First-principles data

transition-state theory with Eckart tunneling on PW6B95-D3(BJ)//ωB97X-D3(BJ) gives the gas-phase oxidative addition Rh(acac)(cod) + NH3 → RhH(acac)(NH2)(cod) (acac: acetylacetonate, cod: 1,5-cyclooctadiene) (remark: the same calculation in ωB97M-V missed its lab check on rates; may be far slower at low pressure) a log10 of the high-pressure-limit rate constant (cm³ molecule⁻¹ s⁻¹) at 100 °C of -38.0, a log10 of the high-pressure-limit rate constant (cm³ molecule⁻¹ s⁻¹) at 200 °C of -32.8, a log10 of the high-pressure-limit rate constant (cm³ molecule⁻¹ s⁻¹) at 300 °C of -29.3 and a log10 of the high-pressure-limit rate constant (cm³ molecule⁻¹ s⁻¹) at 400 °C of -26.9.